Calculated properties

Ca-Rh-Au compound Ca7Rh2Au2 [No. 44]
functional: r2SCAN meta-GGA
elastic stiffness C11: 66.3 GPa
elastic stiffness C12: 37.9 GPa
elastic stiffness C13: 37.3 GPa
elastic stiffness C22: 62.6 GPa
elastic stiffness C23: 26.0 GPa
elastic stiffness C33: 63.1 GPa

Nb5Se2S2 [No. 12]
functional: r2SCAN meta-GGA
absorptive part ε2 of the interband dielectric function averaged from 800 to 2500 nm: 37